Crystal	Case	Theory	Remark	Shortest O-W bond length between adsorbate and surface [Å]	Largest change in Si-O bond length on adsorption [Å]	Largest change in C-O bond length on adsorption [Å]	Largest change in Si-C bond length on adsorption [Å]
SiMe3(OMe) adsorbed on W(110), with half a layer of O in threefold hollows (2×1)	coverage 0.88 per nm², intact	r2SCAN+rVV10	at best metastable, as a reacted form is lower in r2SCAN+rVV10	2.48	0.073	0.033	-0.018